Simulation summary

formula & symmetry & system & functional & remark & result & measured \\
\hline
Ba2Ni2In & R-3m & - & HSE & without LO-TO splitting & highest optical phonon frequency at Γ 197 cm^-1 & - \\
triclinic Hf₂S₃Se₃Ti & P1, triclinic & P = 1.5 GPa & HSE06+D3(BJ) & - & volume per atom 21 A^3/atom & - \\
orthorhombic Cl₂O₂W & Pmc2₁, orthorhombic & - & rVV10 & - & minimum optical phonon frequency ω_min at the Γ point (imaginary modes negative) 40.82 cm^-1 & - \\
tetragonal CdSrZn & P4/nmm, tetragonal & - & r²SCAN & - & density of electronic states g(E) within roughly 0.2 eV on either side of the Fermi level 0.635 states/eV per atom & - \\
cubic AlF₆Sc & Fm-3m, cubic & - & PET-MAD-S 1.6 (machine-learned potential) & - & minimum optical phonon frequency ω_min at the Γ point (imaginary modes negative) -43.07 cm^-1 & - \\
tetragonal Cu₂MoNi & P4/mmm, tetragonal & - & GGA-PBEsol & - & minimum optical phonon frequency ω_min at the Γ point (imaginary modes negative) 85.78 cm^-1 & - \\
rhombohedral BGa₅InP₇ & R3m, rhombohedral & - & r²SCAN & without LO-TO splitting & highest optical phonon frequency at Γ 720 cm^-1 & - \\
stannite Cu₂MnS₄Sn & - & biaxially strained by +1.5% in the (110) plane, cell otherwise fixed & r²SCAN & - & computed E_g 0.2 eV & unstrained Cu2MnS4Sn (stannite, I-42m): band gap = 1.59 eV (direct) \\
tetragonal Al₂P₄SnZn & I-42m, tetragonal & - & HSE & - & electron band mass 0.48 m₀ & - \\
CdHg2S2Se & R3m & - & Stillinger-Weber (force field) & - & modulus of rigidity (Hill average) 26.63 GPa; Young's modulus E in the Hill approximation 69.91 GPa; elastic constant C11 101.0 GPa; elastic constant C12 45.87 GPa; elastic constant C13 40.76 GPa; elastic constant C33 102.9 GPa & - \\
In3Ga2AsSb4 & R3m & - & PET-MAD-S 1.6 (machine-learned potential) & - & volume per atom 31 A^3/atom & - \\
rhombohedral CaHfLa₂O₆ & R3, rhombohedral & - & EV93 & doubtful & electron band mass 6.25 m₀ & - \\
rhombohedral Ni₂O₆TiZr & R3, rhombohedral & - & GGA-PBEsol & - & modulus of rigidity (Hill average) 70.18 GPa; Young's modulus E in the Hill approximation 186.8 GPa; highest Gamma-point phonon wavenumber of the calculated cell 647.6 cm^-1; highest spin magnetic moment among all atomic sites 1.536 μB; alloy formation enthalpy from the R-3 parent compounds NiTiO₃ and NiZrO₃ -1.424 meV per atom; VRH Poisson's ratio 0.331 & - \\
Fe3Ir & Pm-3n & - & r²SCAN & - & volume per atom 13 A^3/atom & - \\
BeSe & P42/mnm & - & DFT-LDA & - & volume per atom 17 A^3/atom & - \\
rhombohedral HgSTe₄Zn₄ & R3m, rhombohedral & uniaxially strained by +0.5% along [1-100] & r2SCAN50+SOC & - & volume per atom 28 A^3/atom & - \\
tetragonal CuHfSc₂ & P4/mmm, tetragonal & - & r²SCAN & - & room-temperature resistivity 49 μΩ-cm & - \\
monoclinic Nb₄V & C2/m, monoclinic & - & r²SCAN & without LO-TO splitting & highest optical phonon frequency at Γ 195 cm^-1 & - \\
monoclinic BrI₂InSn & Cm, monoclinic & - & GGA-PBEsol & - & E_form -0.7 eV atom⁻¹ & - \\
hexagonal BaCuGe & P-6m2, hexagonal & - & r²SCAN & - & E_form -0.4 eV atom⁻¹ & - \\
rhombohedral C & R-3m, rhombohedral & under +2.4% shear between [1-100] and [0001] & rVV10 & doubtful: the cell may not be fully relaxed & strain energy E_s -0.040 meV per atom; shear stress τ -0.039 GPa & - \\
trigonal GaN₃Sc₂ & P3m1, trigonal & - & DFT-LDA & - & volume per atom 13 A^3/atom & - \\
CaMgGe & P63/mmc & - & GGA-PBEsol & - & ab-plane ρ × λ 47.66 10⁻¹⁶ Ω m²; c-axis resistivity scaling figure of merit (ρ_0λ) 50.19 10⁻¹⁶ Ω m²; VRH Poisson's ratio 0.191; speed of sound (longitudinal, polycrystalline) 5.209 km s⁻¹; transverse acoustic velocity v_T in polycrystalline form 3.220 km s⁻¹; Θ_D (elastic) 374.0 K & - \\
hexagonal HfMg₂Zn₆ & P6/mmm, hexagonal & - & SevenNet-l3i5 (machine-learned potential) & - & elastic constant C44 15.08 GPa; VRH Poisson's ratio 0.367; speed of sound (longitudinal, polycrystalline) 3.745 km s⁻¹; transverse acoustic velocity v_T in polycrystalline form 1.718 km s⁻¹; Θ_D (elastic) 224.1 K & - \\